DFT results

At the DFT (r2SCAN) level, BaCaZn4 (Immm, #71) shows a resistivity times mean free path along worst axis of 20.9 ×10⁻¹⁶ Ω m².
At the DFT (r2SCAN) level, BaNi5Ge3 (Cmcm) shows a resistivity times mean free path along worst axis of 27.5 ×10⁻¹⁶ Ω m².